First-principles data

formula, space group, theory, remark, result
FeCo3Ge, Cmcm, DFT-r2SCAN, the crystal is unstable, energy given off on taking up solid S 1.21 eV per S atom
MoNiP, "P-62m, No. 189", DFT-r2SCAN, -, energy given off on taking up solid S 1.25 eV per S atom; mass that the first step takes up as S 11.5 %